First-principles data

| crystal | space group | method | result |
|---|---|---|---|
| CuGa4RhY2 | No. 38 | DFT (r2SCAN) | shortest Ga–Ga bond length 2.55 Å; first-neighbor distance r(Cu–Ga) 2.56 Å; first-neighbor distance r(Rh–Ga) 2.59 Å; first-neighbor distance r(Y–Rh) 2.88 Å; first-neighbor distance r(Y–Cu) 2.91 Å |
| Br4CoKNa | No. 11 | r2SCAN+U+rVV10 | first-neighbor distance r(Co–Br) 2.39 Å; first-neighbor distance r(Na–Br) 2.93 Å; first-neighbor distance r(K–Br) 3.17 Å |
| MgMoO4Sc | No. 74 | r2SCAN+U | first-neighbor distance r(Mg–O) 2.00 Å; first-neighbor distance r(Sc–O) 2.11 Å; first-neighbor distance r(Mo–O) 2.14 Å |
| AgMn3Ni12 | No. 123 | DFT (r2SCAN) | first-neighbor distance r(Mn–Ni) 2.50 Å; shortest Ni–Ni bond length 2.50 Å; first-neighbor distance r(Ni–Ag) 2.53 Å |
| HgI8Sr4 | No. 8 | r2SCAN+rVV10 | first-neighbor distance r(Sr–I) 3.25 Å; first-neighbor distance r(Hg–I) 4.05 Å |
| Au6Ca2Sn3 | No. 189 | DFT (r2SCAN) | first-neighbor distance r(Au–Sn) 2.63 Å; first-neighbor distance r(Ca–Au) 3.32 Å |
| Hf2PdRuSb2 | No. 122 | DFT (r2SCAN) | first-neighbor distance r(Hf–Ru) 2.71 Å; first-neighbor distance r(Ru–Sb) 2.71 Å; first-neighbor distance r(Pd–Sb) 2.75 Å |
| Cu2K2O6Te | No. 12 | DFT (r2SCAN) | first-neighbor distance r(Te–O) 1.92 Å; first-neighbor distance r(Cu–O) 1.98 Å; first-neighbor distance r(K–O) 2.58 Å |
| Cd2Cl8PuRb | No. 2 | r2SCAN+rVV10 | first-neighbor distance r(Cd–Cl) 2.53 Å; first-neighbor distance r(Pu–Cl) 2.71 Å; first-neighbor distance r(Rb–Cl) 3.16 Å |
| Mn6Ga5 | P63/mmc | DFT (r2SCAN) | first-neighbor distance r(Mn–Ga) 2.58 Å |
| CaF6HgK2 | No. 14 | DFT (r2SCAN) | first-neighbor distance r(Ca–F) 2.24 Å; first-neighbor distance r(Hg–F) 2.30 Å; first-neighbor distance r(K–F) 2.64 Å |
| La8As3Se5 | R-3m | r2SCAN+rVV10 | first-neighbor distance r(La–As) 3.02 Å; first-neighbor distance r(La–Se) 3.06 Å |
| CoO24P6Sb3 | No. 1 | r2SCAN+U | first-neighbor distance r(P–O) 1.49 Å; first-neighbor distance r(Co–O) 1.95 Å; first-neighbor distance r(Sb–O) 1.95 Å |
| Na3PuV2S6 | C2/m | DFT (r2SCAN) | first-neighbor distance r(V–S) 2.50 Å; first-neighbor distance r(Pu–S) 2.69 Å; first-neighbor distance r(Na–S) 2.74 Å |
| Ga4SrZn6 | No. 187 | DFT (r2SCAN) | first-neighbor distance r(Zn–Ga) 2.57 Å; first-neighbor distance r(Sr–Ga) 3.31 Å |
| Ti6FeTe2 | P-62m | DFT (r2SCAN) | first-neighbor distance r(Ti–Fe) 2.45 Å; first-neighbor distance r(Ti–Te) 2.81 Å |
| AsBa4Se3 | No. 139 | r2SCAN+rVV10 | first-neighbor distance r(Ba–Se) 3.28 Å; first-neighbor distance r(Ba–As) 3.30 Å |
| La2NiRh3As4 | P-4m2 | DFT (r2SCAN) | first-neighbor distance r(Rh–As) 2.45 Å; first-neighbor distance r(Ni–As) 2.50 Å; first-neighbor distance r(La–As) 3.26 Å |
| GaS4Sc8 | No. 87 | DFT (r2SCAN) | first-neighbor distance r(Sc–S) 2.50 Å; first-neighbor distance r(Sc–Ga) 3.02 Å |
| C2FeLa2 | No. 12 | DFT (r2SCAN) | first-neighbor distance r(Fe–C) 1.87 Å; first-neighbor distance r(La–C) 2.51 Å |
| C11H8BrNO3 | P-1 | r2SCAN+rVV10 | first-neighbor distance r(C–H) 1.08 Å; first-neighbor distance r(C–N) 1.16 Å; first-neighbor distance r(C–O) 1.21 Å; shortest C–C bond length 1.35 Å; first-neighbor distance r(C–Br) 1.96 Å |
| CsBiCuBr5 | C2/c | r2SCAN+rVV10 | first-neighbor distance r(Cu–Br) 2.41 Å; first-neighbor distance r(Bi–Br) 2.82 Å; first-neighbor distance r(Cs–Br) 3.48 Å |
| Sc2RuAl3 | P63/mmc | DFT (r2SCAN) | shortest Al–Al bond length 2.61 Å; first-neighbor distance r(Ru–Al) 2.61 Å; first-neighbor distance r(Sc–Al) 3.03 Å |
| Ba3Zn4Al2 | C2/m | DFT (r2SCAN) | first-neighbor distance r(Zn–Al) 2.56 Å; first-neighbor distance r(Ba–Zn) 3.42 Å |
| AcCaGaZn | No. 216 | DFT (r2SCAN) | first-neighbor distance r(Ac–Zn) 3.30 Å; first-neighbor distance r(Ca–Ga) 3.30 Å; first-neighbor distance r(Ca–Zn) 3.30 Å |
| Tl3Ce2ZrSe6 | C2/m | r2SCAN+rVV10 | first-neighbor distance r(Zr–Se) 2.76 Å; first-neighbor distance r(Ce–Se) 2.97 Å; first-neighbor distance r(Tl–Se) 3.24 Å |
| AlC2PTi4 | No. 187 | DFT (r2SCAN) | first-neighbor distance r(Ti–C) 2.12 Å; first-neighbor distance r(Ti–P) 2.50 Å; first-neighbor distance r(Ti–Al) 2.89 Å |
| Co8Mg | No. 139 | DFT (r2SCAN) | shortest Co–Co bond length 2.38 Å; first-neighbor distance r(Mg–Co) 2.59 Å |
| HoRb2Se4Tm | No. 10 | r2SCAN+rVV10 | first-neighbor distance r(Tm–Se) 2.84 Å; first-neighbor distance r(Ho–Se) 2.86 Å; first-neighbor distance r(Rb–Se) 3.39 Å |
| CeLaN2 | No. 166 | DFT (r2SCAN) | first-neighbor distance r(Ce–N) 2.53 Å; first-neighbor distance r(La–N) 2.65 Å |
| BiO6SbTi | No. 163 | DFT (r2SCAN) | first-neighbor distance r(Ti–O) 1.97 Å; first-neighbor distance r(Sb–O) 1.98 Å; first-neighbor distance r(Bi–O) 2.39 Å |
| Ni4Pd5Pt2 | No. 12 | DFT (r2SCAN) | shortest Ni–Ni bond length 2.55 Å; first-neighbor distance r(Ni–Pt) 2.56 Å; first-neighbor distance r(Ni–Pd) 2.59 Å |